Within PBE0-D3(BJ), gaseous Y(C5Me5)3 is found to have a minimum Y-C distance from the central atom to a ligand of 2.729 Å, a longest Y–C distance from central atom to ligand of 2.807 Å, an IAO atomic charge at the Y centre of 1.24 e and a q_Bader(Y), central atom of 1.94 e.